First-principles data

Sr2Mn(PO4)(P2O7) in P21/c, (010) surface, ending in Sr (out of SrMnPO3) over O, O (out of PO3), O, PO2 (out of PO3), MnPO (out of SrMnPO) and 2 O, from the bulk band edges
functional: HSE06
EA: 4.5 eV

Mo0.25W0.75O3 in P21/c, random alloy
functional: HSE06
calculated Eg (with SOC): 2.78 eV
calculated band-gap bowing: 0.23 eV
bowing parameter b (with SOC): 0.29 eV

ordered BaZr0.75Ti0.25O3 in I4mm, tetragonal, zirconium monovacancy, 2a site (0, 0, 0.25), most favorable growth conditions for the defect
functional: r2SCAN with HSE06 band edges
remark: By its imaginary polar vibration the perfect crystal would distort at 0 K, and these numbers are for the undistorted form
defect formation energy E^f for a mid-gap Fermi level: 2.30 eV

BaZnPF in P4/nmm, tetragonal, neutral barium monovacancy, Ba-rich
functional: r2SCAN
formation enthalpy: 5.7 eV

InAs, arsenic monovacancy
functional: HSE06
transition level ε(+/0) measured from the VBM: 0.43 eV
transition level ε(+/0) measured down from the CBM: 0.00 eV

BeS0.492Se0.508 in F-43m, random alloy
functional: HSE06
calculated Eg (with SOC): 3.55 eV
calculated band-gap bowing: 0.55 eV
bowing parameter b (with SOC): 0.61 eV

SrTiO3 in P2_1/m, monoclinic
functional: r2SCAN
calculated minimum direct band gap: 4.62 eV
observed: SrTiO3 (Pm-3m): smallest direct gap 3.74 eV (photoelectrolysis quantum efficiency)

In(TeO3)Cl in P2_1/c, monoclinic
functional: r2SCAN+rVV10
calculated VBM–CBM gap: 3.6 eV

CuRe2O8 in P-1
functional: r2SCAN+rVV10
V/N: 15 Å³ per atom

SrCa5O6 in C2/m, monoclinic, lithium-for-strontium substitution, under the most favorable growth conditions for the defect
functional: r2SCAN with HSE06 band edges
formation energy at the VBM for charge state +2: 1.38 eV
formation energy at the VBM for charge state 0: 1.49 eV
formation energy at the VBM for charge state -1: 2.40 eV

PuRh3B2 in P6/mmm, hexagonal
functional: r2SCAN
V/N: 13 Å³ per atom

CrThS3 in Pnma, orthorhombic, (100)-oriented surface, 2 S termination above Th and S, from the bulk band edges
functional: r2SCAN
ionization potential (IP): 4.4 eV

Rb2Pt(CN)4 in Imma, (100) surface, ending in half a plane of Rb over N, from the bulk band edges
functional: HSE06
EA: 2.0 eV

mawbyite (PbFe2(AsO4)2(OH)2), (001)-oriented surface, a half-occupied layer of PbO2 termination above As
functional: r2SCAN+U
surface energy γ: 0.4 J/m²

SrCa4P8 in C2/m, monoclinic, selenium-for-phosphorus substitution, 8j site at (0.22, 0.35, 0.73), most favorable growth conditions for the defect
functional: r2SCAN with HSE06 band edges
formation energy at the VBM for charge state +1: 0.34 eV
formation energy at the VBM for charge state -1: 3.08 eV

Al, isolated Si solute atom
functional: r2SCAN
remark: it replaces Al
solution energy referenced to the solute's elemental chemical potential: 0.60 eV
ΔH_sol at saturation: 0.60 eV
solute relaxation volume: -2.4 Å³ per solute atom
E_bind of the solute with its most strongly bound neighboring vacancy: 0.09 eV